Computed values

| crystal | symmetry | system | method | remark | result |
|---|---|---|---|---|---|
| TiCu2 | Cmcm | (100) surface, 7.9 Å film | r2SCAN meta-GGA | - | mean density of states in a window of roughly ±0.4 eV centred on EF 1.023 states/eV per atom |
| MoN2 | P-6m2, #187 | W-on-Mo substitution (W_{Mo}), on 1 of 12 sublattice sites | DFT-LDA | - | calculated largest eigenvalue gap in the neighborhood of the Fermi level 1.000 eV; calculated gap between the highest occupied and lowest unoccupied levels 1.000 eV |
| Sc2K2As2O | I4/mmm, #139 | neutral vacant O site (Va_{O}), 35-atom supercell | GGA-PBEsol | - | mean density of states in a window of roughly ±0.4 eV centred on EF 0.199 states/eV per atom |
| NiCoFeMn | P3m1, #156 | (11-20) slab, thickness t = 4.9 Å | HSE06 hybrid DFT | - | calculated band gap 0.0 eV |
| Ge2Si3C5 | P1, #1 | - | r2SCAN meta-GGA | - | mean density of states in a window of roughly ±0.4 eV centred on EF 0.115 states/eV per atom |
| zincblende InAs | - | Ag-on-In substitution (Ag_{In}), on 1 of 16 sublattice sites | HSE06 hybrid DFT | doubtful: it includes the strain energy of another functional's geometry | ΔE_sub 2.6 eV |
| Nb48Te15Br | Pm-3, #200 | - | r2SCAN meta-GGA | - | unit cell dimension a 10.54 Å |
| NbAlO4 | C2/c, #15 | neutral H interstitial (H_{i}), 24-atom supercell | HSE06 hybrid DFT | - | calculated largest eigenvalue gap in the neighborhood of the Fermi level 2.890 eV; calculated gap between the highest occupied and lowest unoccupied levels 1.222 eV; total magnetic moment per cell 1 μB |
| Ba5Nb4O15 | P-3m1 | Cd substituting for Nb (3-fold site), 1 in 4 | SevenNet-l3i5 (machine-learned potential) | - | ΔE_sub 10.2 eV |
| Ag4BaAs2 | P4_2/mnm, #136 | (001) slab, thickness t = 10.7 Å | HSE06 hybrid DFT | - | calculated band gap 0.0 eV |
| ScAsTe | P4/nmm, #129 | - | GGA-PBEsol | - | wavenumber of the lowest-lying optical phonon at the Brillouin zone centre (negative if imaginary) 71.13 cm⁻¹ |
| BaCu4P2 | R-3m | (10-11) surface, 6.9 Å film | DFT-LDA | doubtful: the cells may differ in a second way, such as a distortion that only some of them made, so their differences needn't come from the stated change | workfunction 1.9 eV |
| Fe2ThGe2 | I4/mmm, #139 | neutral Fe-on-Ge antisite (Fe_{Ge}), pure-element reservoirs, 25-atom supercell | r2SCAN meta-GGA | doubtful: it includes the strain energy of another functional's geometry | defect formation energy 1.2 eV |
| Ag6GeSO8 | I4_1/amd, #141 | W-on-Ag substitution (W_{Ag}) (5-fold site), on 1 of 12 sublattice sites | DFT-LDA | doubtful: it includes the strain energy of another functional's geometry | ΔE_sub 0.3 eV |
| ZnHgBe2SeTe3 | Pmm2, #25 | - | HSE06 hybrid DFT | - | ΔH_mix relative to Hg3ZnSeTe3 (Pmm2) and Be3ZnSeTe3 (Pmm2) 25.39 meV/atom |
| HfTaW2Si2 | Fmm2 | - | GGA-PBEsol | - | mean density of states in a window of roughly ±0.2 eV centred on EF 0.721 states/eV per atom |
| ScNi | Pm-3m | (110) surface, 8.8 Å film | r2SCAN meta-GGA | - | workfunction 3.5 eV |
| ReLi5N4 | Pmmn, #59 | - | GGA-PBEsol | - | absorption edge at α = 10 μm⁻¹ 3.276 eV; R(589 nm) 20.10 %; index of refraction n for 589 nm light 2.625; optical constant k at λ = 589 nm 0.000; index of refraction n for 193 nm light 2.403; optical constant k at λ = 193 nm 1.020 |
| Pb3SeTe2 | Pmmn, #59 | - | HSE06 hybrid DFT | - | calculated Eg^dir 1.013 eV |
| Sc3HfC2Sb2 | P3m1 | (11-20) surface, 6.7 Å film | HSE06 hybrid DFT | - | ionisation energy 3.6 eV |
| Pt2Ca | P6_3/mmc, #194 | - | r2SCAN meta-GGA | - | calculated band gap 0.0 eV |
| PtAuBi6 | C2/m | - | r2SCAN meta-GGA | - | unit cell dimension a 14.14 Å; lattice parameter b 10.01 Å; lattice constant c 10.04 Å |
| Zn8CS7 | P63mc | far pair | r2SCAN meta-GGA | doubtful | E_int of the pair (< 0 for attraction) -0.091 eV |
| TiNbCo4Al2 | P-4m2 | Ta substituting for Nb, 1 in 4 | SG4 | - | mean density of states in a window of roughly ±0.4 eV centred on EF 0.826 states/eV per atom |
| SbAlTe3 | P-1, #2 | - | revTPSS | doubtful: it includes the strain energy of another functional's geometry | ΔHf -0.2 eV/atom |
| Cs2NbBr2I4 | C2/m | - | PBEsol+DMFT | - | largest screened d-shell local moment in the paramagnetic phase 0.983 μB; largest unscreened (instantaneous) d-shell local moment 1.727 μB |
| Cd3MgSe2Te2 | P3m1, #156 | - | WC | - | calculated largest eigenvalue gap in the neighborhood of the Fermi level 0.359 eV; calculated gap between the highest occupied and lowest unoccupied levels 0.359 eV |
| Pt2S3 | R-3m, #166 | Co-on-Pt substitution (Co_{Pt}) (3-fold site), on 1 of 12 sublattice sites | r2SCAN+rVV10+SOC | - | mean density of states in a window of roughly ±0.4 eV centred on EF 0.245 states/eV per atom |
| Ga2Mg | P6_3/mmc, #194 | (0001) slab, thickness t = 3.4 Å | r2SCAN+SOC | - | workfunction 4.3 eV |
| RuLaBa2O6 | R-3, #148 | C-on-O substitution (C_{O}), on 1 of 18 sublattice sites | r2SCAN meta-GGA | not the ground state | unit cell dimension a 6.072 Å; lattice constant c 14.93 Å; average nearest-neighbor distance at the doped site 1.679 Å; per-atom volume change ΔV/V0 1.442 % |
| Ga4NiPd3 | R3, #146 | Au-on-Ni substitution (Au_{Ni}), on 1 of 4 sublattice sites | mBEEF | - | mean density of states in a window of roughly ±0.4 eV centred on EF 0.253 states/eV per atom |
| Mg2C3 | C2/m | (100) surface, 4.7 Å film | HSE06 hybrid DFT | - | EA 2.4 eV |